{"compound": "near-interface oxygen interstitial in a-Al2O3/ML-MoS2", "system": "2.1 Å into amorphous Al2O3 from interface 1, bonded to 1 Al + 1 O at charge +2 and to 2 Al + 1 H at charge -2", "method": "HSE06+D3(BJ)", "remark": "one site in one model; a metastable level; the defect moves or rebonds away from this site; this method missed its lab check", "frozen-geometry -1 → -2 transition level above the valence-band top of monolayer MoS2 [eV]": 1.91, "energy gained by relaxing the defect in charge state -2 from the geometry of charge state -1 [eV]": 1.35, "mass-weighted displacement ΔQ between charge states -1 and -2 [amu^½ Å]": 3.0}